Crystal  Space group  Theory  Elastic modulus C44 [GPa]  Hill-averaged Poisson ratio  Polycrystalline P-wave velocity [km/s]  v_t (polycrystal) [km/s]  θ_D from elastic constants [K]
MgPb2Sn2S5  R3m  PET-OMAD-S (machine-learned potential)  47.09  0.286  4.052  2.219  258.4